Simulation summary

ωB97M-V/SMD//B3LYP-D4 predicts that the first intermediate in the aqueous oxidation of the In-As bond of In(OH)2(H2O)-AsH2 (a cluster model of InAs) by H2O2 (4 further explicit waters, etchant at 1 mol/L, multistep oxidation; at this point: with the bond whole and no new group other than water on the metal after the oxidant has split) has a Wiberg bond order between the central In and the leaving As of 0.67, a q$_{IAO}$(central In) of 1.40 e and a q$_{IAO}$(leaving As) of 0.81 e.